Computed values

Calculations on gaseous RuF(CO) (name: carbonylfluororuthenium) with PBE0-D3(BJ)//ωB97X-D3(BJ) (remark: not checked against measurements) yield an electron affinity (vertical) of 2.01 eV, an electron affinity (adiabatic) of 2.23 eV and a vertical detachment energy of the anion of 2.46 eV. With r2SCAN-D4//ωB97X-D3(BJ), we obtain for gaseous La(iPrCp)2 (name: bis(isopropylcyclopentadienyl)lanthanum) (remark: not checked against measurements; not a one-electron transition, so may not be a spectrum's first strong band) an electron affinity (vertical) of 0.39 eV. Calculations on gaseous WOI (name: iodooxotungsten) with B2GP-PLYP-D3(BJ)//ωB97X-D3(BJ) (remark: not checked against measurements; probably a little low, as the bonds to iodine come out too short) yield an electron affinity (vertical) of 1.76 eV. Calculations on gaseous NiI (name: nickel monoiodide) with B2GP-PLYP-D3(BJ)//ωB97X-D3(BJ) (remark: not checked against measurements; probably a little low, as the bonds to iodine come out too short) yield an electron affinity (vertical) of 1.32 eV. With CCSD(T)//ωB97X-D3(BJ), we obtain for gaseous TiF2Cl (name: chlorodifluorotitanium) (remark: not checked against measurements; spin-contaminated) an electron affinity (vertical) of 1.09 eV. Calculations on gaseous ReI4 (name: rhenium tetraiodide) with B2GP-PLYP-D3(BJ)//ωB97X-D3(BJ) (remark: not checked against measurements; probably a little low, as the bonds to iodine come out too short) yield an electron affinity (vertical) of 2.67 eV and a vertical detachment energy of the anion of 3.79 eV. With B2GP-PLYP-D3(BJ)//ωB97X-D3(BJ), we obtain for gaseous CFCl2I (name: dichlorofluoroiodomethane) (remark: not checked against measurements) an electron affinity (vertical) of 0.43 eV, an electron affinity (adiabatic) of 1.58 eV and a vertical detachment energy of the anion of 2.66 eV. With B2GP-PLYP-D3(BJ)//ωB97X-D3(BJ), we obtain for gaseous RhI(CO)3 (name: tricarbonyliodorhodium) (remark: not checked against measurements; probably a little low, as the bonds to iodine come out too short) an electron affinity (vertical) of 1.14 eV and a vertical detachment energy of the anion of 2.67 eV. Calculations on gaseous MnBr(CO)4 (name: bromotetracarbonylmanganese) with B2GP-PLYP-D3(BJ)//ωB97X-D3(BJ) (remark: not checked against measurements; spin-contaminated) yield an electron affinity (vertical) of 1.48 eV, an electron affinity (adiabatic) of 2.04 eV and a vertical detachment energy of the anion of 2.22 eV. Calculations on gaseous FeO (name: iron monoxide) with ωB97M-V//ωB97X-D3(BJ) (remark: not checked against measurements; spin-contaminated) yield an electron affinity (vertical) of 1.51 eV, an electron affinity (adiabatic) of 1.58 eV and a vertical detachment energy of the anion of 1.62 eV. With B2GP-PLYP-D3(BJ)//ωB97X-D3(BJ), we obtain for gaseous FeO2 (name: iron dioxide) (remark: not checked against measurements; a ground state's spin is unsure) an electron affinity (vertical) of 2.43 eV, an electron affinity (adiabatic) of 2.82 eV and a vertical detachment energy of the anion of 3.37 eV. Calculations on gaseous Mo(cod)(CO) (name: carbonyl(1,5-cyclooctadiene)molybdenum) with B2GP-PLYP-D3(BJ)//ωB97X-D3(BJ) (remark: not checked against measurements; an electronic state is unsure) yield an electron affinity (vertical) of 0.28 eV. Calculations on gaseous PdF3 (name: palladium trifluoride) with PBE0-D3(BJ)//ωB97X-D3(BJ) (remark: not checked against measurements) yield an electron affinity (vertical) of 4.09 eV, an electron affinity (adiabatic) of 4.47 eV and a vertical detachment energy of the anion of 4.80 eV. With CCSD(T)//ωB97X-D3(BJ), we obtain for gaseous VI2 (name: vanadium diiodide) (remark: not checked against measurements; an electronic state is unsure; probably a little low, as the bonds to iodine come out too short) an electron affinity (vertical) of 1.74 eV. With ωB97M-V//ωB97X-D3(BJ), we obtain for gaseous CoOBr2 (name: dibromooxocobalt) (remark: not checked against measurements) an electron affinity (vertical) of 4.12 eV. Calculations on gaseous Mo(MeCp)(CO)2(NO) (name: dicarbonyl(methylcyclopentadienyl)(nitrosyl)molybdenum) with r2SCAN-D4//ωB97X-D3(BJ) (remark: not checked against measurements) yield an electron affinity (vertical) of 0.29 eV, an electron affinity (adiabatic) of 0.93 eV and a vertical detachment energy of the anion of 1.52 eV. With CCSD(T)//ωB97X-D3(BJ), we obtain for gaseous ZrOBr (name: bromooxozirconium) (remark: not checked against measurements; spin-contaminated) an electron affinity (vertical) of 1.67 eV.